{"formula": "monoclinic ZnSnO3", "sg": "C2/m, No. 12", "xc": "PBE+rVV10L", "remark": "doubtful", "hole effective mass (harmonic mean over directions) [m0]": 3.323}
{"formula": "hexagonal MoSSe", "sg": "P6_3mc, No. 186", "case": "atomically thin sheet, 2L", "xc": "r2SCAN+rVV10", "hole effective mass (harmonic mean over directions) [m0]": 1.095}
{"formula": "alpha-As2Te3", "measured": "hole mass = 0.5 m_e", "xc": "r2SCAN+D3(BJ)", "hole effective mass (harmonic mean over directions) [m0]": 0.149}
{"formula": "monoclinic TiCl4", "sg": "C2/c, No. 15", "xc": "r2SCAN+D3(BJ)", "remark": "doubtful", "hole effective mass (harmonic mean over directions) [m0]": 1.430}